First-principles data

With r²SCAN+rVV10, we obtain for a freestanding (011)-oriented ZrO2 thin film 8 cation layers thick, cut from the ferroelectric orthorhombic Pca2_1 phase (P ∥ c, OH⁻(ads) on the P+ face and H⁺(ads) on the P− face, 2 of each per 38 Å² cell) (remark: not checked against measurements; the bare film is only metastable; it may have no barrier to the lower form; sensitive to the arrangement of H; only metastable) a Δ(E_vac − E_VBM) relative to the bare film (bulk VBM, mean of the two faces) of -0.61 eV.